Task: estimate the DFT-r2SCAN result for La₄N₂SSe₂ (space group C2/m).
Answer: average volume per atom 24.6 Å^3/atom

Q: What does DFT-PBEsol give for a (100)-oriented AuAsTe surface (space group P2₁/c) (slab thickness = 12.3 Å)?
A: The surface formation energy is 0.40 J/m^2.